Rb₄MgP₂ [R3̄m] was studied in PET-MAD-S 1.6 (machine-learned potential), where its shear modulus (VRH average) equals 5.70 GPa, its Young's modulus E in the Hill approximation equals 15.10 GPa, its elastic stiffness c11 equals 22.97 GPa, its elastic stiffness c12 equals 10.15 GPa, its elastic stiffness c13 equals 7.80 GPa and its elastic stiffness c33 equals 32.41 GPa.
Within PET-OMat-S (machine-learned potential), InGa3TiSb5 [R3m] is found to have a shear modulus (VRH average) of 14.68 GPa, a Young's modulus E in the Hill approximation of 39.37 GPa, an elastic stiffness c11 of 62.47 GPa, an elastic stiffness c12 of 26.11 GPa, an elastic stiffness c13 of 30.09 GPa and an elastic stiffness c33 of 75.54 GPa.